Computed values

Task: estimate the rev-vdW-DF2 result for MoBr4(ads) on Si-terminated t-MoSi2(112) (Br precoverage = 6.5 nm⁻²) (in-plane cell area 1.24 nm²) (remark: the layer has a lower arrangement that the search missed; a rough estimate, and no saddle; the path's top lies elsewhere).
Answer: adlayer penetration energy, referenced to the gas-phase molecule 1.76 eV

Task: estimate the RPBE//rev-vdW-DF2 result for SiH3N(CH3)2 adsorbed on Si-terminated NbSi2(10-12) precovered with 9.1 Cl per nm² (in-plane cell area 1.53 nm²) (remark: the layer has a lower arrangement that the search missed; the search may have missed a lower arrangement of the layer; may include a further rebuilding of the surface; a rough estimate, and no saddle; the path's top lies elsewhere).
Answer: adlayer penetration energy, referenced to the gas-phase molecule 1.81 eV

Task: estimate the r2SCAN+rVV10//rev-vdW-DF2 result for Al(N(CH3)2)3 adsorbed on Al/Ni-terminated NiAl(110) precovered with 2.4 acac per nm² (1.64 nm² cell, acac: acetylacetonate) (remark: a rough estimate, and no saddle).
Answer: adlayer penetration energy, referenced to the gas-phase molecule 0.02 eV

Task: estimate the RPBE//rev-vdW-DF2 result for H2 adsorbed on Mo(110) with a precoverage of 12.5 CO nm⁻² (in-plane cell area 1.12 nm²) (remark: a rough estimate, and no saddle).
Answer: adlayer penetration energy, referenced to the gas-phase molecule 1.59 eV

Q: What does optB88-vdW//rev-vdW-DF2 give for SiH3Cl adsorbed on Si-terminated Mo3Si(110) precovered with 7.4 Br per nm² (in-plane cell area 1.35 nm²) (remark: a rough estimate, and no saddle)?
A: The adlayer penetration energy, referenced to the gas-phase molecule is 0.72 eV.

Task: estimate the r2SCAN+rVV10//rev-vdW-DF2 result for N2O adsorbed on Ir(111) precovered with 3.1 acac per nm² (1.61 nm² cell, acac: acetylacetonate) (remark: the layer has a lower arrangement that the search missed; the search may have missed a lower arrangement of the layer; a rough estimate, and no saddle).
Answer: adlayer penetration energy, referenced to the gas-phase molecule 0.17 eV